AlLaO₆ScY [P4₂] by a learned potential, harmonic, on a structure that the potential relaxed and DFT didn't -> wavenumber of the lowest-lying q = 0 optical phonon computed with an ML potential (negative for an unstable mode) 64 cm-1, maximum phonon frequency at Γ from a machine-learned interatomic potential (no NAC) 728 cm-1, lowest cell-doubling zone-boundary phonon frequency (MLIP, imaginary modes shown as negative) 58 cm-1, wavenumber of the largest imaginary mode from a machine-learned force field (written as negative, 0 if absent) 0 cm-1, maximum phonon frequency (machine-learning potential) 758 cm-1, average vibrational frequency calculated with a machine-learned force field 367 cm-1